First-principles data

gaseous Ta(NtBu)(NEt2)3⁺, doublet, cation of: (tert-butylimido)tris(diethylamido)tantalum (TBTDET)
functional: ωB97X-D3(BJ)
lowest Hirshfeld spin population on one diethylamido ligand: 0.00
highest Hirshfeld spin population on one diethylamido ligand: 0.86